First-principles data

An As atom occupying an O lattice site in bixbyite indium(III) oxide (Ia-3) (charge +2, spin 1/2, about C1 symmetry, nucleus: In with 4 O at 2.06 to 2.17 Å and 1 As at 2.43 Å, 2.43 Å from the atom with the most spin) was studied in DD-PBE0 on HSE06 geometries (remark: this charge is never the stable one; the isotropic part lacks core polarization), where its A_iso(¹¹⁵In) equals -105 MHz and its axial hyperfine parameter b for indium-115 (with A∥ = a + 2b) equals 3.85 MHz.

S on P's site next to a vacancy of In in zinc-blende InP (F-43m) (charge 0, spin 1, about Cs symmetry, nucleus: In with 4 P at 2.54 to 2.57 Å, 2.56 Å from the atom with the most spin, mean of 2 alike) was studied in r2SCAN on HSE06 geometries (remark: the ground state is unsure; the isotropic part lacks core polarization; in a test radical the isotropic part was over 25% off the all-electron value), where its A_iso(¹¹⁵In) equals -46.2 MHz and its axial hyperfine parameter b for indium-115 (with A∥ = a + 2b) equals -0.93 MHz.

Within DD-PBE0 on HSE06 geometries, Rh on Ga's site in InGaZnO4 (P2/m) (Ga and Zn ordered in rows, charge 0, spin 1, about Cs symmetry, nucleus: In with 6 O at 2.16 to 2.24 Å, 3.67 Å from the atom with the most spin) (remark: the isotropic part lacks core polarization) is found to have an A_iso(¹¹⁵In) of 2.31 MHz and an axial hyperfine parameter b for indium-115 (with A∥ = a + 2b) of 0.45 MHz.